[MS-PBEl] rhombohedral Ni2SnSb (#166): volume = 17.4 Å³/atom